Task: estimate the HISS result for a Si dangling bond (backed by two Si and one Ge, a model of the Pb1 centre) near the interface of SiO2 on pseudomorphic Si0.75Ge0.25(001) with the in-plane lattice constant of Si (1.0 Å into the Si0.75Ge0.25 from interface 1, total charge 0, reaction: Si-F + H2O → Si-OH + HF) (remark: one path at one site in one model; not checked against measurements).
Answer: reaction energy ΔE_r (E_FS − E_IS) 0.41 eV